* Ni8Zr3HfMg4 (I4/mmm): PET-OMat-S (machine-learned potential) heat of formation -0.3 eV atom⁻¹
* MgZnS2 (Pnma), (001) surface, 20.6 Å film: r²SCAN+D3(BJ)-ATM specific surface energy 0.7 J m-2
* W3MoCr2 (P4/mmm): PET-OMat-S (machine-learned potential) heat of formation 0.0 eV atom⁻¹
* scheelite-type WSrO4: HSE computed largest energy gap near the Fermi level 6.176 eV, computed energy of the lowest unoccupied state relative to the highest occupied state 6.176 eV